At the HSE06 at r²SCAN's lattice level, P on C's site next to a vacancy of Si in 4H-SiC (P63mc) (4H polytype, charge -3, C3v symmetry) shows a ⟨d(P–Si)⟩ over 3 Si neighbors of the defect P of 2.184 Å.